First-principles data

Mo(CO)6-treated amorphous TiO2 (4.1 OH/nm², Mo(CO)5 adsorbed, CO released), reaction Mo(CO)5* + H2 → Mo(CO)4(H2)* + CO, simulation cell cross-section 1.46 nm² / optB88-vdW//r2SCAN+rVV10 (remark: not checked against measurements; one patch of a glass that a learned potential made) / ΔE, separated reactants → adsorbed products: 0.75 eV / overall reaction energy, separated reactants to separated products: 0.95 eV / energy of desorption of the volatile product: 0.20 eV
cleavage of nitrogen from surface-bound CH3N, with CH3 and N both staying adsorbed, on θ-CuAl2(001) terminated by aluminum / r2SCAN+rVV10//rev-vdW-DF2 (remark: not checked against measurements) / reaction energy E_rxn, non-interacting separate adsorbates: -0.06 eV
NH2/H-terminated AlN(10-10), with one NH2 per surface Al and one H per surface N, reaction N-H* + AlMe3 → N-AlMe2* + CH4 (first ligand exchange), periodic surface cell, 0.93 nm² / ωB97M-V//r2SCAN+rVV10 (remark: not checked against measurements; other bonds change too) / reaction energy ΔE, separated reactants → separated products: -1.26 eV / E_rxn with the gaseous product still adsorbed, relative to the separated reactants: -1.22 eV
clean silicon (001) 2×1 surface under an equibiaxial in-plane strain of +3.0%, reaction Ga (second layer) + Si (top layer) → Ga (top layer) + Si (second layer) (direct exchange between the top two layers; the two bonded atoms swap places directly, with no adatom or vacancy to help), periodic surface cell, 2.51 nm² / HSE06-D3(BJ)//r2SCAN+rVV10 (remark: not checked against measurements; a bare dimer is flat rather than buckled in some state; its electronic state is in doubt; on this stretched face a flat dimer may be lower; other bonds change too) / reaction energy: -0.53 eV
MoOI* → MoI* + O* on Mo(110) / optB88-vdW//rev-vdW-DF2 (remark: this method puts whole depositions too far uphill) / reaction energy E_rxn, non-interacting separate adsorbates: -0.13 eV
amorphous Al2O3 with 7.2 OH per nm², reaction O-H* + GaCl3 → O-GaCl2* + HCl at a full inhibitor layer of (dimethylamino)trimethylsilane (bound by SiMe3(NMe2) + H* → SiC3H9* + C2H7N; 2.7 per nm²), less one molecule per cell,, 1.11 nm² cell / r2SCAN+rVV10 (remark: not checked against measurements; one patch of a glass that a learned potential made; the slab has a lower form) / overall reaction energy, separated reactants to separated products: -1.25 eV
silicon (100)-(2×1) with a single chlorine on each dimer atom, etch step (*Si)2(*SiCl)Si• + F2(g) → (*Si)2(*SiCl)SiF + F(g) (the dangling bond taking F from F2), 1.18 nm^2 surface supercell / rev-vdW-DF2//r2SCAN+rVV10 (remark: not checked against measurements; its electronic state is in doubt; other bonds change too) / energy change from the separated reactants to the products as adsorbed, desorption not included: -7.37 eV / E_des(product): 3.77 eV
decomposition of adsorbed MoO2(NH) to adsorbed MoO2 and NH over the Mo/N-terminated (001) surface of β-Mo2N / optB88-vdW//rev-vdW-DF2 (remark: this method puts whole depositions too far uphill) / reaction energy E_rxn, non-interacting separate adsorbates: -0.39 eV
a-HfO2 with an OH site density of 6.7 sites/nm², reaction EtSH → SEt* + H* (by S-H scission; EtSH = ethanethiol), simulation cell cross-section 1.19 nm² / r2SCAN+rVV10 (remark: not checked against measurements; one patch of a glass that a learned potential made; other bonds change too) / reaction energy with the products still adsorbed and the surface annealed, referenced to the separated reactants: -0.90 eV
amorphous SiO2 with 4.1 OH per nm², reaction O-H* + Hf(OiPr)4 → O-Hf(OiPr)3* + iPrOH (Hf(OiPr)4 = tetraisopropoxohafnium) at a full inhibitor layer of acetic acid (bound by AcOH + OH* → C2H3O2* + H2O; 3.4 per nm²), less one molecule per cell,, 1.45 nm² cell / HSE06-D3(BJ)//r2SCAN+rVV10 (remark: not checked against measurements; one patch of a glass that a learned potential made; the slab has a lower form) / ΔE, separated reactants → adsorbed products: -1.80 eV
hydrogenated amorphous silicon carbide (SiC:H) with 42% H (modelled as Si40C44H60), reaction Si-CH3 + H2O → Si-OH + CH4 of one molecule with one Si-CH3 bond, at one 1.88 Å bond picked for a low transition state, with the attacked Si bonded to 2 C and 2 Si, and the leaving C to 3 H and 1 Si at angles of 108°, 109° and 114° to the bond / r2SCAN+rVV10 (remark: this method missed its lab check on reaction energies; the glass is a bond-switching model) / E(reacted glass) + E(gas-phase by-product) − E(pristine glass) − E(gas-phase reactant): -1.28 eV
amorphous Si3N4 with 4.3 NH2 and 4.3 NH per nm², etch step (*N)3Si(NH2) + HF(g) + H2O(g) → (*N)3SiF + H2O(g) + NH3(g) (HF replacing NH2, with H2O as the proton's relay), at the Si that starts bonded to N at 1.73, N at 1.73, N at 1.79 and N at 1.79 Å, whose 1.73 Å bond breaks, 1.16 nm² cell / r2SCAN+rVV10 (remark: not checked against measurements; its edge-sharing tetrahedra may be unusually reactive; one patch of a glass that a learned potential made; one site of one small amorphous model; the surface is metastable, as it has a lower form) / overall reaction energy (isolated reactants to isolated products): -1.07 eV / energy of reaction from infinitely separated reactants to surface-bound products prior to desorption: -2.11 eV / ΔE_des for removal of both gas-phase products: 1.04 eV
amorphous GeO2, reaction Ge-O + H2O → Ge-OH + H-O of one molecule with one Ge-O bond, at one 1.75 Å bond picked as typical, with the attacked Ge bonded to 4 O, and the leaving O to 2 Ge at an angle of 122° to the bond / r2SCAN+rVV10 (remark: this method missed its lab check on reaction energies; a learned potential made the glass; the attacked bond doesn't fully break) / net reaction energy E_rxn (reference: molecule in vacuum and empty glass matrix, negative values favorable): 0.08 eV
H2* → 2 H* on acac-precovered Ru(0001) (2.5 acac/nm²), 1.59 nm² cell, acac: acetylacetonate / optB88-vdW//rev-vdW-DF2 (remark: not checked against measurements) / reaction energy E_rxn, non-interacting separate adsorbates: -0.71 eV
scission of a ring bond in cyclo[CH(O)CHCHCHCH]*, yielding CHCHCHCHCHO*, on Ni(111) / r2SCAN+rVV10//rev-vdW-DF2 (remark: not checked against measurements) / reaction energy E_rxn, non-interacting separate adsorbates: -0.34 eV
adsorbate-free Ir(111), reaction Ti(NMe2)3* → Ti(NMe2)2* + NMe2* (further dissociation; following Ti(NMe2)4 → Ti(NMe2)3* + NMe2*; the grafted Ti is bonded to three Ir of the surface), periodic surface cell, 1.02 nm² / r2SCAN+rVV10 (remark: not checked against measurements) / reaction energy: 0.84 eV
amorphous SiBCN containing 8 atomic percent hydrogen (modeled as Si28B24N54C8H10), reaction Si-N + NH3 → Si-NH2 + H-N of one molecule with one Si-N bond, lowest among the bonds of this kind examined / r2SCAN on r2SCAN+rVV10 geometries (remark: the same calculation in r2SCAN+rVV10 missed its lab check on reaction energies; the glass is a bond-switching model; this glass's gap and easiest reactions may be those of defects) / net reaction energy E_rxn (reference: molecule in vacuum and empty glass matrix, negative values favorable): -1.48 eV
hydrogenated amorphous silicon carbonitride (a-SiCN:H, 39 at.% H, Si36N22C28H54 cell), reaction Si-H + HF → Si-F + H2 of one molecule with one Si-H bond, at one 1.5 Å bond picked for a low product, with the attacked Si bonded to 1 H, 2 N and 1 C, and the leaving H to 1 Si / rev-vdW-DF2 on r2SCAN+rVV10 geometries (remark: the same calculation in r2SCAN+rVV10 missed its lab check on reaction energies; the glass is a bond-switching model) / E(reacted glass) + E(gas-phase by-product) − E(pristine glass) − E(gas-phase reactant): -1.50 eV
clean tungsten (110) surface, reaction CH3S* → CH3* + S* at a full inhibitor layer of methanethiol (bound by MeSH → CH3S* + ½ H2; 8.1 per nm²), simulation cell cross-section 1.48 nm² / r2SCAN+rVV10 (remark: this method missed its lab check on layers' densities and losses; other bonds change too; the products may lie far above their lowest places) / reaction energy excluding product desorption: 0.14 eV
bare TiC(100) slab, reaction MoCl5 → MoCl4* + Cl*, simulation cell cross-section 1.21 nm² / rev-vdW-DF2//r2SCAN+rVV10 (remark: not checked against measurements) / ΔE, separated reactants → adsorbed products: -4.28 eV
reaction Ti(NH2)(Cp)* → TiCp(NH)* + H* on N/Ti-terminated TiN(100) / rev-vdW-DF2 (remark: this method puts whole depositions too far uphill) / reaction energy E_rxn, non-interacting separate adsorbates: 0.64 eV
hydroxylated m-ZrO2(-111) slab carrying 4.5 bridging OH per nm², reaction [C2H3O2]* + Ru(tmm)(CO)3 → [C2H3O2]Ru(tmm)(CO)2* + CO (Ru(tmm)(CO)3 = tricarbonyl(trimethylenemethane)ruthenium) at a full inhibitor layer of acetic acid (bound by AcOH + OH* → C2H3O2* + H2O; 4.5 per nm²), less one molecule per cell,, simulation cell cross-section 1.33 nm² / ωB97M-V//r2SCAN+rVV10 (remark: not checked against measurements) / ΔE, separated reactants → adsorbed products: -0.04 eV / overall reaction energy, separated reactants to separated products: 0.54 eV
reaction Ni(tmeda)Cl* + Al(CH3)3Cl* → Ni(tmeda)(CH3)Cl* + Al(CH3)2Cl* on Al/Ni-terminated NiAl(110), tmeda: tetramethylethylenediamine / optB88-vdW//rev-vdW-DF2 (remark: this method puts whole depositions too far uphill; a bond is so stretched that an adsorbate may be little more than its pieces) / reaction energy E_rxn, non-interacting separate adsorbates: 0.22 eV
Al(CH2CHCH2)Cl2* dissociation to Al(CH2CHCH2)Cl* + Cl* on the IrAl(110) surface exposing both Al and Ir / RPBE//rev-vdW-DF2 (remark: this method puts whole depositions too far uphill) / reaction energy E_rxn, non-interacting separate adsorbates: 0.06 eV